Li2SO4·H2O (space group P21) by HSEsol → calculated band gap 7.7 eV
Re4Si7 (rhenium silicide) (space group Cm) by HSE06, corrected for spin-orbit coupling → calculated band gap 0.3 eV; vs experiment: ReSi1.75 (alloy): band gap = 0.16 eV (single crystal, thermal gap from resistivity slope above 300 K, current along a, intrinsic resistivity)